Q: What does B3LYP-D4/C-PCM with 12 explicit outer waters give for [SnF2(OH)]⁻ in aqueous solution (trigonal-pyramidal coordination, total spin 0)?
A: The mean Sn–F bond distance is 2.115 Å, the mean Sn–O(hydroxo) distance is 2.102 Å, the nHB donated to outer-shell waters is 1 and the no. of H-bonds accepted from outer H₂O is 5.

Q: What does B3LYP-D4/C-PCM with 12 explicit outer waters give for [SnF4(OH)2]²⁻(aq) (singlet state, octahedral geometry)?
A: The mean Sn–F bond distance is 2.042 Å, the mean Sn–O(hydroxo) distance is 2.025 Å, the nHB donated to outer-shell waters is 2 and the no. of H-bonds accepted from outer H₂O is 9.

Task: estimate the B3LYP-D4/C-PCM with 12 explicit outer waters result for [SnF(OH)(H2O)2](aq) (see-saw coordination, S = 0 state).
Answer: mean Sn–F bond distance 2.122 Å, mean Sn–O(hydroxo) distance 2.118 Å, mean Sn–O(H2O) bond length 2.535 Å, nHB donated to outer-shell waters 5 and no. of H-bonds accepted from outer H₂O 5